When the reaction SiCl4* → SiCl3* + Cl* on Ru/Si-terminated CsCl-type RuSi(110) with 2.1 trimethylenemethane (tmm) per nm² preadsorbed (0.97 nm² cell, tmm: trimethylenemethane) is calculated with harmonic transition-state theory on r2SCAN+rVV10//rev-vdW-DF2 (remark: the same calculation in rev-vdW-DF2 missed its lab check on clean surfaces' barriers; may be too fast, as any rise to the separated fragments isn't counted; DFT didn't follow the whole path), the log₁₀ of the forward rate constant k_f (s⁻¹) at 200 °C is 4.4, the log₁₀ of the forward rate constant k_f (s⁻¹) at 300 °C is 5.8, the log₁₀ of the forward rate constant k_f (s⁻¹) at 400 °C is 6.8 and the log10 γ (reaction probability per gas-phase collision with the surface, no blocking by the layer, 300 °C) is -5.9.

When an O atom (bonded to 3 Ga and 1 Zn; to 2 Ga and 1 Zn without the defect; 3.81 Å from the defect) at interstitial H (charge -1; as a hydroxyl; nearest metals Zn at 2.6 Å, Ga at 2.6 Å, Zn at 2.7 Å, Zn at 2.8 Å and Ga at 2.9 Å) in amorphous Ga-Zn oxide (Ga:Zn = 1:1) is calculated with LAK on r2SCAN geometries (remark: such values missed their lab check; a learned potential made the glass; metals trap two of the electrons), the ¹⁷O quadrupolar coupling constant C_Q is 1.53 MHz.

When the Cu_Mo-C_i pair in cubic molybdenum (Mo) (Im-3m, No. 229) (108-site supercell) is calculated with RPBE on rescaled r2SCAN geometries (remark: not checked against measurements; the interaction reaches far, so further shells and periodic images may matter), the binding energy E_b in the most energetically favorable arrangement identified (positive values indicate attraction) is 0.629 eV.

When Sr-substituted polar orthorhombic Hf0.5Zr0.5O2 with Sr on 3.12% of cation sites and 1.56% of the O sites vacant to compensate it (clamped to the polar phase's (001) plane at -2% biaxial strain, in its own lowest orientation, one quasi-random Zr16Hf15SrO63 cell) is calculated with r2SCAN+rVV10 (remark: not checked against measurements), the minimum pseudocubic lattice parameter is 4.945 angstrom, the intermediate pseudocubic lattice constant is 5.156 angstrom and the largest pseudocubic lattice parameter is 5.282 angstrom.

We ran LAK ΔSCF on r2SCAN geometries on a Hf atom (bonded to 6 O at 2.08 to 2.38 Å; 3.9 Å from the defect's centre; 2.8 Å into the monoclinic HfO2(010) from the electrode's outer plane) at H on O's site (1.8 Å into the monoclinic HfO2(010) from the electrode's outer plane) in a stack of Mo(110)/m-HfO2(010)/Mo(110) MIM stack (remark: atoms' shifts narrowly missed their lab check; one small model of the interface; atoms move off their sites; without the defect, a final state screened by an electron from the metal, up to 1 eV under the poorly screened one; a final state screened by an electron from the metal, up to 1 eV under the poorly screened one; the frozen core made Hf's shifts 21% too large in test molecules) and found that its ΔBE (Hf 4f, same atom, with defect minus without) is -0.49 eV.

We ran PBEsol on P21/c monoclinic HfO2 with cation-site Al (6.25%) and anion-site H (3.12%) (stress-free, one quasi-random Hf30Al2O62H2 cell) (remark: not checked against measurements) and found that its energy referenced to the polar Pca21 structure is -48.6 meV per formula unit.

We ran harmonic transition-state theory on optB88-vdW//rev-vdW-DF2 on CF2CCHCCF(ads) → CCCHCCF2(ads) + F(ads) on Al/Cu-terminated θ-CuAl2(101) (remark: the same calculation in rev-vdW-DF2 missed its lab check on barriers; the surface itself rearranges) and found that its log₁₀ of the forward rate constant k_f (s⁻¹) at 200 °C is 5.9, its log₁₀ of the forward rate constant k_f (s⁻¹) at 300 °C is 7.2, its log₁₀ of the forward rate constant k_f (s⁻¹) at 400 °C is 8.1, its log₁₀(k_−1/s⁻¹), reverse step, per site with θ = 1 for each reacting adsorbate, T = 300 °C is -10.0 and its log10 of the fraction of gas-phase collisions with the surface that lead to reaction at 300 °C is 0.0.

We ran RPBE//r2SCAN+rVV10 on the reaction (O)2ZrCl2* + H2O → (O)2ZrCl(OH)* + HCl (co-reactant's ligand exchange; following O-H* + ZrCl4 → O-ZrCl3* + HCl and then O-H* + O-ZrCl3* → (O)2ZrCl2* + HCl; the grafted Zr is bonded to two O and one OH of the surface) on OH-functionalized amorphous SiO2 (4.1 groups/nm²) (1.45 nm² cell) (remark: r2SCAN+rVV10 missed its lab check on barriers; one patch of a glass that a learned potential made) and found that its barrier height ΔE‡ referenced to the adsorbed reactant state is 1.15 eV, its transition-state energy relative to the separated reactants is 0.26 eV, its ΔE‡_rev (adsorbed products → TS) is 0.04 eV and its effective activation barrier E_eff (maximum height of any state above any preceding state, desorption included) is 1.17 eV.

When atomic F adsorbed on Ir(100) is calculated with detailed balance with unit sticking on optB88-vdW//rev-vdW-DF2 (remark: the same calculation in rev-vdW-DF2 missed its lab check on binding energies), the log10 k_des (s⁻¹) at 200 °C is -26.1, the log10 k_des (s⁻¹) at 300 °C is -19.0 and the log10 k_des (s⁻¹) at 400 °C is -14.0.

When the reaction Ti(CH3)2(Cp)* → Ti(CH3)2* + (Cp)* on N/Ti-terminated TiN(100) is calculated with rev-vdW-DF2 (remark: this method puts whole depositions too far uphill), the reaction energy with each species adsorbed separately is 1.19 eV.

We ran optB86b-vdW on r2SCAN geometries on silicon-site aluminum in orthorhombic titanium disilicide (TiSi2) (Cmcm, No. 63) (the lowest of the inequivalent sites) (remark: not checked against measurements) and found that its defect formation energy of dissolved Al, chemical potentials fixed by bulk Al and bulk Si is -0.06 eV.

We ran RPBE on nickel diffusion in bulk face-centered cubic rhodium (remark: the same calculation in r2SCAN missed its lab check) and found that its energy of substitutional Ni above the most favourable Ni configuration there is 0.00 eV and its substitutional nickel–rhodium vacancy pair energy relative to the most stable nickel state there is 1.68 eV.

We ran LAK on r2SCAN geometries on an In atom (bonded to 6 O at 2.05 to 2.34 Å) in amorphous In-Ga oxide (In:Ga = 3:1) (defect-free, quenched sample 6) (remark: such values missed their lab check, which had only other elements; a learned potential made the glass) and found that its ¹¹⁵In quadrupolar coupling constant C_Q is -253 MHz.

We ran rev-vdW-DF2 on the reaction Al(CH3CH(CH2)CH3)(Me-amd)* → Al(CH3CH(CH2)CH3)* + Me-amd* on Al-terminated Ni2Al3(10-11) (Me-amd: N,N'-dimethylacetamidinate) (remark: DFT didn't follow the whole path) and found that its d(Al–N) at the transition state for the bond being cleaved is 2.61 angstrom, its ν_imag of the transition state (magnitude, slab frozen) is 106 cm^-1 and its E_ZPE(TS) − E_ZPE(IS) is 0.02 eV.

We ran HSE06 on r2SCAN+rVV10 geometries on t-HfO2 (P42/nmc) doped with N and F at 1.56% and 1.56% of the anion positions, respectively (stress-free, Hf32O62NF cell) (remark: the same calculation in r2SCAN+rVV10 missed its lab check) and found that its energy referenced to the polar Pca21 structure is 81.5 meV per formula unit.

When the reaction Fe* + 3 F* + 2 CH4(g) → Fe vacancy + FeF(CH3)2(g) + 2 HF(g) at a top Fe atom (originally bonded to 5 F) on fivefold site of FeF3(01-12) (1.33 nm² cell) is calculated with HSE06-D3(BJ)//r2SCAN+rVV10 (remark: r2SCAN+rVV10 missed its lab check on which materials etch), the total reaction energy per atom removed is 6.85 eV.